According to DFT (PBEsol), Mo<sub>6</sub>As<sub>5</sub>P (space group No. 189) has a volume per atom of 16 Å³/atom.
According to vdW-DF2, TiMo<sub>2</sub>TaSi<sub>4</sub> (space group No. 25) has a formation energy per atom of 0.0 eV atom⁻¹.
At the MEAM (force field) level, Mn<sub>2</sub>Fe (space group No. 15) shows a lowest optical phonon frequency at Γ (imaginary shown as negative) of 117.2 cm⁻¹.
At the hybrid DFT (HSE06) level, TaNbRh<sub>2</sub>In (space group No. 63) shows a v<sub>L</sub> (polycrystal) of 4.695 km/s, a polycrystalline shear wave velocity of 2.262 km/s and a Debye temperature from elastic constants of 295.5 K.